Measurements on NiMn2O4 (phase not stated) find a saturation moment per atom of 0.25 μB (4.2 K, cation distribution parameter y = 0.93).
Q: What does r2SCAN+U+rVV10 give for NiMn2O4 [Fdd2]?
A: The net moment is 0.00 μB/atom.

Task: estimate the r2SCAN+rVV10 result for KAuSb [P6_3/mmc].
Answer: net moment 0.09 μB/atom

Task: estimate the r²SCAN result for Ti3Ru4Rh2Sb3 [P-3m1].
Answer: net moment 0.42 μB/atom

Task: estimate the r2SCAN+rVV10 result for CuPd2Cl6 [P-1].
Answer: net moment 0.00 μB/atom

Task: estimate the r2SCAN+rVV10 result for NaNi2S3 [P-3m1].
Answer: net moment 0.00 μB/atom

Q: What does r2SCAN+U give for Rb4Ti3F13 [I-4] (remark: the magnetic order is undecided)?
A: The net moment is 0.15 μB/atom.

Q: What does r²SCAN give for LiLa2Al [Fm-3m]?
A: The net moment is 0.00 μB/atom.

Q: What does r²SCAN give for RbAg3S2 [C2/m]?
A: The net moment is 0.00 μB/atom.